Calculated properties

According to DFT-HSE06, phosphorus incorporated on the silicon sublattice next to vanadium incorporated on the silicon sublattice in 4H-silicon carbide has an association energy ((P_Si–V_Si)[+2] formed from P_Si[+1] + V_Si[+1], positive means attraction) of -0.45 eV, an association energy ((P_Si–V_Si)[+1] formed from P_Si[+1] + V_Si[0], positive means attraction) of 0.08 eV and an association energy ((P_Si–V_Si)[0] formed from P_Si[+1] + V_Si[−1], positive means attraction) of 0.54 eV.
According to DFT-r2SCAN, the (01-12) surface of Al2(SeO4)3 (space group R-3) (ending in half a plane of O over half a plane of O and O) has a surface energy per unit area of 0.44 J/m2.
According to DFT-HSE06, a vacancy–hydrogen defect pair (Vac_O–H_i) in monoclinic zirconia (space group P2_1/c, no. 14) (remark: the atom fills the vacancy) has an association energy (Fermi level in the middle of the gap, positive means attraction) of 0.19 eV and an association energy (neutral pair from neutral constituents, positive means attraction) of 2.81 eV.
At the r2SCAN with HSE06 band edges level, interstitial O in RbLaW2O8 (space group C2/m) (in the growth that favours it most) shows a charge-state +2 formation energy (EF at the VB maximum) of 0.60 eV, a charge-state +1 formation energy (EF at the VB maximum) of 1.03 eV, a charge-state 0 formation energy (EF at the VB maximum) of 2.32 eV, a charge-state -1 formation energy (EF at the VB maximum) of 5.38 eV and a charge-state -2 formation energy (EF at the VB maximum) of 8.22 eV.
At the DFT-HSE06 level, the (010) surface of ZrCl4 (space group P2/c) (ending in 2 Cl over Zr, from the bulk band edges) shows an ionization energy of 8.99 eV.
According to DFT-HSE06, the (110) face of La-Au-Bi compound La3Au3Bi4 (space group I-43d, no. 220) (2 Bi termination above LaAu, from the bulk band edges) has an ionization energy of 4.86 eV.
At the DFT-r2SCAN level, the (111) surface of Mn23C6 (space group Fm-3m) (ending in 3 Mn over 3 Mn and 2 C) shows an outward relaxation of surface Mn atoms relative to the slab center of 0.08 Å.
According to DFT-r2SCAN, the (010) face of Sr-Zn-Al compound Sr4Zn3Al (space group Pmm2, no. 25) (Sr2Zn2 termination above Sr2ZnAl and, on the other side, Sr2ZnAl termination above Sr2Zn2) has a γ_avg of 0.64 J/m2 and a mean surface stress (fxx + fyy)/2 (tension positive) of 0.1 N/m.
At the DFT-r2SCAN level, HfVGe (space group I4/mmm) shows a magnetic moment per atom of 0.00 Bohr magnetons per atom.
At the DFT-HSE06 level, La on Ba's site in BaCuScTe2Se (space group Cmcm) (remark: further charges may be stable) shows a (+1/0) CTL above the VBM of 1.00 eV and a (+1/0) CTL below the CBM of 0.02 eV.
At the DFT-r2SCAN level, the neutral yttrium vacancy (Vac_Y) in Y-Rh-In compound Y5Rh2In4 (space group Pbam, no. 55) (2a site (0, 0, 0), Y-rich conditions) shows a defect formation energy of 1.95 eV.
At the r2SCAN with HSE06 band edges level, fluorine incorporated on the sulfur sublattice (F_S) in silver copper aluminum sulfide (AgCuAl2S4) (space group I-42m, no. 121) (growth conditions most conducive to defect formation) shows a formation energy for EF in the middle of the band gap of 2.05 eV.
At the r2SCAN+U level, mangangordonite (MnAl2(PO4)2(OH)2·8H2O) shows a first-neighbor distance r(H–O) of 0.97 Å, a first-neighbor distance r(P–O) of 1.54 Å, a first-neighbor distance r(Al–O) of 1.86 Å and a first-neighbor distance r(Mn–O) of 2.16 Å.
According to DFT-HSE06, hydrogen in an interstitial position (H_i) in mercury cadmium sulfide (Hg3CdS4) (space group I-42m, no. 121) has a (+1/0) CTL above the VBM of 0.82 eV and a (+1/0) CTL below the CBM of 0.00 eV.
At the DFT-r2SCAN level, the (111) surface of IrGa3 (space group P42/mnm) (ending in half a plane of Ga over Ga, from the bulk band edges) shows a conduction band minimum below the vacuum level of 4.41 eV.
According to r2SCAN with HSE06 band edges, lithium in an interstitial position (Li_i) in cotunnite hafnium oxide (space group Pnma, no. 62) (growth conditions most conducive to defect formation) has a formation energy for EF in the middle of the band gap of 1.83 eV.